[transition-state theory on r2SCAN+rVV10 (no better than guessing on published processes)] bare Cu(111) surface relative to amorphous SiO₂ with 4.1 OH nm⁻², initial uptake of (cyclopentadienyl)tris(dimethylamido)hafnium after the inhibitor 2,2,6,6-tetramethyl-3,5-heptanedione (enol) (100 Pa; a full layer wherever it stays), partial pressure of the precursor: 10 Pa (remark: this method missed its lab check on sticking probabilities; first steps on ideal surfaces, not a film's selectivity; one patch of a glass that a learned potential made; the slab has a lower form; this approach missed its lab check on selectivity; uptake on Cu(111) is rough; uptake on SiO2 may be too low): log10 uptake rate on Cu(111) minus log10 uptake rate on SiO₂ at 150 °C = -7.6, log10 uptake rate on Cu(111) minus log10 uptake rate on SiO₂ at 250 °C = 7.9, log10 uptake rate on Cu(111) minus log10 uptake rate on SiO₂ at 350 °C = 7.2